Computed values

Sc2BiO (P4/nmm); r²SCAN+rVV10; shear modulus 40 GPa; Young's modulus of elasticity 106 GPa
LiBiW2O8 (P2/c), neutral O vacancy defect; r²SCAN; net magnetic moment of the vacancy supercell relative to the pristine supercell 0.00 μB
Ba2HfZrO6 (Fm-3m); r²SCAN; net magnetic moment μ 0.00 μB/atom
Li4BaAs2 (R-3m), temperature: 300, doping: 20; r²SCAN; complexity factor (n-type, 10²⁰ carriers/cm³, 300 K) 3.6; n-type power factor anisotropy at 300 K (best-axis peak over worst-axis value at the same doping) 1.2; p-type Fermi surface complexity factor N_v*K* at 10²⁰ cm⁻³ and 300 K 1.4; ratio of the maximum p-type power factor along the best axis to the worst-axis power factor at the same carrier concentration and 300 K 1.8
AgAlF6 (C2/m); HSE; theoretical minimum direct band gap 3.55 eV
Ca4Al6O12(O2) (R3m), (10-10) face; r²SCAN; γ_surf 1.43 J m-2
BaWS4 (Pnna); r²SCAN; mean atomic volume 29.5 Å^3/atom
La2FeAlO6 (11-20) (R-3); r²SCAN+U; γ_surf 1.25 J m-2
GdTiNbO6 (P21/c); r²SCAN; mass density 6.07 g/cm^3; formation energy with respect to competing phases 7 meV per atom; cohesive energy 6.95 eV atom⁻¹
Y5AgZnBi (Fmmm); r²SCAN; mass density 6.32 g/cm^3; formation energy with respect to competing phases 0 meV per atom; cohesive energy 3.88 eV atom⁻¹; DOS at the Fermi level 0.51 per eV per atom
Na3GeTe3 (P21/c); r²SCAN+rVV10; K_0 20 GPa
Mn4Fe10Si4Bi5 (Cmmm); r²SCAN; K_0 73 GPa
Sm2Tc3Ga (P63/mmc); GGA-PBEsol; mass density 10.04 g/cm^3; DOS at the Fermi level 0.69 per eV per atom
Lu2ZrN2 (0001) (P-3m1); r²SCAN+rVV10; work function Φ 4.38 eV
BeZnAsI (P3m1); r²SCAN+rVV10; net magnetic moment μ 0.00 μB/atom
HfRuTe (110) (F-43m); r²SCAN; r2SCAN-calculated energy of nondissociative adsorption of CH4 -0.25 eV